Computed values

At the PET-OMAD-S (machine-learned potential) level, Ca4MgTe5 in R-3m shows a stiffness matrix element C44 of 32.00 GPa, a Poisson's ratio ν_H in the Hill approximation of 0.234, a longitudinal sound velocity v_l (polycrystalline) of 4.041 km s⁻¹, a transverse sound velocity v_t of the polycrystalline aggregate of 2.380 km s⁻¹ and a Debye temperature from elastic constants of 252.8 K.